crystal & system & theory & remark & result \\
\hline
amorphous gallium-zinc oxide (1:1 Ga:Zn) & Ga atom (bonded to 4 O; 3.72 Å from the defect) at an O vacancy (charge +2; the missing O was bonded to 2 Ga and 1 Zn; nearest metals Ga at 2.0 Å, Ga at 2.4 Å, Zn at 2.7 Å, Ga at 3.5 Å and Ga at 3.7 Å) & LAK on r2SCAN geometries & such values missed their lab check; a learned potential made the glass & ⁷¹Ga NMR quadrupolar coupling parameter C_Q 13.3 MHz \\
Bi_Ta in a-Ta50C25N25 & unweighted average over sites & PBEsol on r2SCAN geometries & not checked against measurements; a learned potential made the glass; only 1 site gave a value; sites were chosen for an easy hop of the host's atom & vacancy exchange barrier with a neighboring Ta vacancy 0.14 eV \\